First-principles data

Q: What does DFT (r2SCAN) give for an aluminum(III) oxide(11-20) slab (#160) (d_slab = 7.5 Å)?
A: The ionization energy is 6.95 eV.